Calculated properties

hexagonal InGaO3 (space group P63/mmc), As substituting for O (4-fold site), 1 in 18 by HSE06 => theoretical widest band gap in the vicinity of the Fermi level 0.758 eV, theoretical HOMO-LUMO gap 0.000 eV, total spin magnetic moment of the cell 1 Bohr magnetons, maximum atom-resolved spin moment 0.346 Bohr magnetons; vs expt.: undoped InGaO3 (β-Ga2O3 type, C2/m): band gap = 3.3 eV (approximate)
NaAuO2 (space group Cmcm), Ni substituting for Au, 1 in 8 by DD-RSH-CAM (remark: doubtful) => theoretical widest band gap in the vicinity of the Fermi level 3.796 eV
F6HfV (space group Fm-3m, cubic), Cl substituting for F (Cl(F)), 4.17% Cl-doped by mTASK (remark: doubtful: the result may have an error that comes from the set-up or the analysis) => theoretical widest band gap in the vicinity of the Fermi level 2.646 eV
Pb2ZrTiO6 (space group R3m), In substituting for Pb (site 2 of 2), 1 in 8 by HSE06 (remark: doubtful) => theoretical widest band gap in the vicinity of the Fermi level 1.262 eV
Cd3Se2Te (space group I-4m2, tetragonal), neutral Cd self-interstitial (Cd(i)), cell size N_atoms = 30 by HSE06 => theoretical widest band gap in the vicinity of the Fermi level 0.960 eV, theoretical HOMO-LUMO gap 0.358 eV
Al2As2In3P3 (space group Imm2, orthorhombic), neutral Al vacancy (V(Al)) (next to 2 As and 2 P), cell size N_atoms = 30 by WC => theoretical widest band gap in the vicinity of the Fermi level 0.719 eV, theoretical HOMO-LUMO gap 0.000 eV
Al2Ca2O5 (space group Ima2, orthorhombic), In substituting for Al (In(Al)) (4-fold site), 1 out of 8 by HSE06 => theoretical widest band gap in the vicinity of the Fermi level 4.397 eV, theoretical HOMO-LUMO gap 4.397 eV
As2BaNi2O8 (space group R-3, rhombohedral), Ir substituting for As (Ir(As)), 1 out of 8 by HSE06 => theoretical widest band gap in the vicinity of the Fermi level 2.498 eV, theoretical HOMO-LUMO gap 2.498 eV, total spin magnetic moment of the cell 16 Bohr magnetons, maximum atom-resolved spin moment 1.756 Bohr magnetons
S5SeZn6 (space group C2, monoclinic) by HSE06 => theoretical widest band gap in the vicinity of the Fermi level 3.067 eV, theoretical HOMO-LUMO gap 3.067 eV
AlAs4In7P4 (space group Cm, monoclinic) by HSE06 => theoretical widest band gap in the vicinity of the Fermi level 0.915 eV, theoretical HOMO-LUMO gap 0.915 eV
Ag2BiBr6Na (space group R3, rhombohedral), Zn substituting for Na (Zn(Na)), 1 out of 4 by HSE06 => theoretical widest band gap in the vicinity of the Fermi level 2.200 eV, theoretical HOMO-LUMO gap 0.000 eV
AlAs3In4P2 (space group P1, triclinic), Hg substituting for In (Hg(In)) (site 2 of 4), 1 out of 12 by HSE06 => theoretical widest band gap in the vicinity of the Fermi level 1.008 eV, theoretical HOMO-LUMO gap 0.000 eV